When CuAl₂ (P4/mmm, tetragonal) is calculated with PET-OMat-S (machine-learned potential), the lowest optical phonon at the zone centre (negative if imaginary) is 142.6 cm⁻¹.

When 2H-silicon (+2.4% axial strain along [0001] at fixed cross-section) is calculated with DFT (LDA), the lowest optical phonon at the zone centre (negative if imaginary) is 105.5 cm⁻¹.